Computed values

1. monoclinic Br6C4 in C2/m: HSE06+D3(BJ) (remark: doubtful: it includes the strain energy of another functional's geometry) heat of formation 0.3 eV per atom
2. orthorhombic CoPd3PtRu5 in Pmm2: DFT (r2SCAN) (remark: doubtful) heat of formation 0.2 eV per atom